According to r2SCAN, Al2Sr3As3P (space group C2) has an average distance d_avg from P to the 2 nearest atoms of 2.390 Å and an average distance d_avg from As to the 2 nearest atoms of 2.502 Å.